First-principles data

crystal	space group	method	TiPtGe–TiPtSi mixing energy (F-43m endmembers as reference) [meV atom⁻¹]
Ti4Pt4SiGe3	P-43m, cubic	DFT (LDA)	-1.154